Simulation summary

## bare (-111) surface of monoclinic HfO2, C atom (bonded to 2 C and F; one of 2 alike) of intact adsorbed hexafluorobutadiene, adsorption density 0.76 nm⁻²
r2SCAN ΔSCF on r2SCAN+rVV10 geometries results
remark: its lab check passed, but had no case like this; at best metastable, as a reacted form is lower
core-level C 1s binding energy (from the vacuum level of the adsorbate-free surface, calibrated to one measured line): 292.30 eV